Simulation summary

We ran PET-OMat, on slabs that it relaxed and DFT didn't on high-temperature monoclinic bismuth orthophosphate and found that its mean surface energy γ of the equilibrium morphology, with slab geometries optimised by an ML potential alone is 0.38 J m⁻², its percentage of total facet area on the dominant form of the equilibrium habit, from slabs relaxed by a machine-learned force field (MLFF) alone is 39 %, its equilibrium crystal shape (ECS) flatness with MLFF-only slab relaxation is 1.19, its elongation of the equilibrium crystal shape from slabs relaxed only with a machine-learning interatomic potential is 1.14 and its Wulff shape sphericity from slabs relaxed only with a machine-learned potential is 0.80.